| compound | symmetry | case | functional | result |
|---|---|---|---|---|
| CoCrS2Br2 | - | sheet, +2% uniaxial strain along a shortest lattice vector | DFT (LDA) | max. atomic spin moment ms 2.636 Bohr magnetons |
| Co6PtGe4 | No. 156 | +3% biaxial strain in the (0001) plane | PBEsol+DMFT | theoretical band-gap energy 0.00 eV |